According to HSE06 on r2SCAN geometries, an O atom (bonded to 1 In, 1 Ga and 2 Zn at 1.87 to 2.30 Å) in InGaZnO4 quenched into the amorphous state at 270 K ps⁻¹ (pristine, quenched model 5) (remark: such values missed their lab check; a learned potential made the glass) has a ¹⁷O C_Q of -2.36 MHz.